Simulation summary

Crystal & System & Functional & Remark & net Si growth per cycle at 300 °C [atoms/nm²] & net Ti growth per cycle at 300 °C [atoms/nm²] \\
\hline
thermally driven atomic layer deposition of TiSi$_{2}$ on TiSi$_{2}$(111) (C54 phase, Si termination) with the TiF$_{4}$ half-cycle followed by the SiH$_{3}$Cl half-cycle & doses: 10 Pa for 2 s then 100 Pa for 10 s, with 5 s purges & a mean-field microkinetic model on rev-vdW-DF2 (worse than guessing on published processes) & this model missed its lab check; some by-products' volatility is assumed; saturation is unsure, as dense layers rebuild the surface; self-limited growth & 2.4 & 1.2 \\